DFT results

a shorted capacitor of polar (Pca21) Hf0.5Zr0.5O2 (001) between Ti-ended TiN(111) electrodes (8 cation planes thick, ordered alloy, rock-salt TiN strained to fit the film, abrupt single-domain model, polarization counted from cubic fluorite, with 1/6 O removed for each outermost cation at its top interface) was studied in PBEsol on r2SCAN+rVV10 geometries (remark: not checked against measurements; a band edge is near the Fermi level in r2SCAN+rVV10, so carriers may spill into the film; electrons in the film probably pin an interface's barrier; such voltages were far off in lab checks, mostly with the wrong sign), where its built-in voltage V_bi (top minus bottom electron barrier, D = 0) equals 0.02 V.

Within PBEsol on r2SCAN+rVV10 geometries, a shorted parallel-plate capacitor made of (0001)-oriented WZ Al₀.₆₇Sc₀.₃₃N and (111)-oriented, titanium-terminated TiN electrodes (8 cation planes thick, ordered alloy with zigzag chains of the rarer cation, rock-salt TiN strained to fit the film, abrupt single-domain model, with Ta in place of the metal of the electrode's first plane at its top interface) (remark: not checked against measurements; the electrode is strained by up to 5.6%; an electrode reconstructed; such voltages were far off in lab checks, mostly with the wrong sign) is found to have a built-in voltage V_bi (top minus bottom electron barrier, D = 0) of -0.05 V.

Within PBEsol on r2SCAN+rVV10 geometries, a slab of Pca2_1 Hf₀.₅Zr₀.₅O₂(111) in contact on both sides with the (111) surface of short-circuited platinum electrodes (6 cation planes thick, ordered alloy, fcc Pt strained to fit the film, abrupt single-domain model, polarization counted from cubic fluorite, with 1/2 O removed and 1/2 N added for each outermost cation at its top interface) (remark: not checked against measurements; an electrode reconstructed; such voltages were far off in lab checks, mostly with the wrong sign) is found to have a built-in voltage V_bi (top minus bottom electron barrier, D = 0) of -0.20 V.

a w-Al₀.₆₇Sc₀.₃₃N(0001) capacitor (Mo(110) electrodes, shorted, V = 0) (8 cation planes thick, ordered alloy with zigzag chains of the rarer cation, bcc Mo strained to fit the film, abrupt single-domain model, with 1/3 H added for each outermost cation at its top interface) was studied in r2SCAN+rVV10 (remark: not checked against measurements; such voltages were far off in lab checks, mostly with the wrong sign), where its built-in voltage V_bi (top minus bottom electron barrier, D = 0) equals -0.01 V.